Calculated properties

Zn4SSe3 (space group Amm2), -1% uniaxial strain along [010] | hybrid DFT (HSE06) | computed energy gap: 2.54 eV